| crystal | space group | system | functional | remark | calculated energy band gap [eV] |
|---|---|---|---|---|---|
| NaNdFeWO6 | P21 | - | HSE | 4f levels left out | 2.44 |
| BiScS3 | Pnma | start: r²SCAN | GW (G0W0 from r2SCAN) | - | 2.37 |